Simulation summary

crystal	system	functional	result
gaseous Al(OSi(CH3)(OSiH3)2)(CH3CH(CH3)O)(CH3)	-	ωB97X-D3(BJ)	molecular dipole moment 2.47 D
gaseous Mo(CO)2(NO)	name: dicarbonyl(nitrosyl)molybdenum	ωB97M-V without VV10//ωB97X-D3(BJ)	molecular dipole moment 5.20 D
free pair of neutral nitrogen and chlorine atoms	sign convention: + for a positive Cl end, state: lowest found	scalar-relativistic r2SCAN	permanent dipole moment (PDM) at R = 0.35 Å -4.63 D; permanent dipole moment (PDM) at R = 0.4 Å -4.57 D; permanent dipole moment (PDM) at R = 0.45 Å -4.55 D; permanent dipole moment (PDM) at R = 0.5 Å -4.56 D; permanent dipole moment (PDM) at R = 0.6 Å -2.64 D; permanent dipole moment (PDM) at R = 0.7 Å -0.05 D
gaseous RuO	name: ruthenium monoxide	ωB97M-V without VV10//ωB97X-D3(BJ)	molecular dipole moment 4.11 D
gaseous IrO(C2H4)Cp	-	ωB97X-D3(BJ)	molecular dipole moment 4.45 D
free pair of neutral copper and silver atoms	sign convention: + for a positive Ag end, state: lowest found	scalar-relativistic r2SCAN	permanent dipole moment (PDM) at R = 0.7 Å 0.84 D; permanent dipole moment (PDM) at R = 0.8 Å 1.11 D; permanent dipole moment (PDM) at R = 0.9 Å 1.10 D; permanent dipole moment (PDM) at R = 1 Å 0.59 D; permanent dipole moment (PDM) at R = 1.1 Å 0.26 D; permanent dipole moment (PDM) at R = 1.2 Å -0.21 D
free pair of neutral krypton and barium atoms	sign convention: + for a positive Ba end, state: lowest found	scalar-relativistic r2SCAN	permanent dipole moment (PDM) at R = 0.8 Å 0.48 D; permanent dipole moment (PDM) at R = 0.9 Å 1.01 D; permanent dipole moment (PDM) at R = 1 Å 1.09 D; permanent dipole moment (PDM) at R = 1.1 Å 0.99 D; permanent dipole moment (PDM) at R = 1.2 Å 1.15 D; permanent dipole moment (PDM) at R = 1.3 Å 1.28 D
gaseous Ru(cyclo[CHCHCHCHN])(EtCp)	-	ωB97X-D3(BJ)	molecular dipole moment 1.69 D
gaseous ZnCl2(NH3)	-	PBE0-D3(BJ)	dipole moment μ 6.14 D; HOMO energy, E_HOMO -8.21 eV; calculated E_gap (HOMO-LUMO) 6.95 eV; E_ZPE 106.6 kJ/mol; S⦵(298 K) 369 J/(mol K); calculated harmonic wavenumber of the strongest IR absorption band 1203 cm⁻¹
an isolated pair of neutral K and Ba atoms	lowest electronic state found, positive if the Ba end is positive	scalar-relativistic r2SCAN	permanent dipole moment (PDM) at R = 3.25 Å -2.27 D; permanent dipole moment (PDM) at R = 3.5 Å -2.62 D; permanent dipole moment (PDM) at R = 3.75 Å -1.07 D
gaseous Pd(PMe3)2	-	PBE0-D3(BJ)	dipole moment μ 0.01 D; HOMO energy, E_HOMO -4.62 eV; calculated E_gap (HOMO-LUMO) 4.43 eV; E_ZPE 599.2 kJ/mol; S⦵(298 K) 531 J/(mol K); calculated harmonic wavenumber of the strongest IR absorption band 955 cm⁻¹
gaseous S(OtBu)2	-	PBE0-D3(BJ)	dipole moment μ 1.15 D; HOMO energy, E_HOMO -6.01 eV; calculated E_gap (HOMO-LUMO) 5.81 eV; E_ZPE 664.4 kJ/mol; S⦵(298 K) 478 J/(mol K); calculated harmonic wavenumber of the strongest IR absorption band 877 cm⁻¹
gaseous ZnH(NMe2)	name: (dimethylamido)hydridozinc	ωB97M-V without VV10//ωB97X-D3(BJ)	molecular dipole moment 0.19 D
gaseous Sn(OCH2tBu)2	from the crystal with space group P1, 2 formula units per primitive cell	rev-vdW-DF2	molecular dipole moment 1.75 D; harmonic frequency of the softest vibrational mode 26 cm⁻¹; ⟨Sn–O⟩ 2.008 Å
gaseous Zr(OEt)3	name: triethoxozirconium	ωB97M-V without VV10//ωB97X-D3(BJ)	molecular dipole moment 0.40 D
gaseous InFI2	name: fluorodiiodoindium	ωB97M-V without VV10//ωB97X-D3(BJ)	molecular dipole moment 1.95 D